DFT results

[r2SCAN+rVV10] hydroxylated (101) face of α-cristobalite SiO₂ with 4.9 OH nm⁻² present as single silanols, band of the O-H stretch of weakly hydrogen-bonded OH bonded to Hf and Si (one mode per cell) at the reacting site after the step Hf-O-H* + ZrCl4 → Hf-O-ZrCl3* + HCl (earlier: HfCl4 binds at O-H and loses Cl as HCl, then H2O replaces the grafted group's Cl with OH, releasing HCl (three times)), cell area 1.6 nm² (remark: such values missed their lab check in r2SCAN+rVV10; the product may have lower forms): wave number (harmonic) = 3550 cm⁻¹, harmonic wavenumber ν̃ of the deuterated analogue (D instead of H) = 2585 cm⁻¹
[r2SCAN+rVV10] clean Si(001)-2×1, gain peak (mostly the symmetric N-H stretch of NH2 bonded to Si) in the infrared difference spectrum (after less before, reacting groups only, field normal to the surface, 20 cm-1 line width) of the step NH3(g) → NH2* + H* (at the two atoms of one dimer (bare Si and bare Si)), 2.4 nm² cell (remark: the product may have lower forms): wave number (harmonic) = 3517 cm⁻¹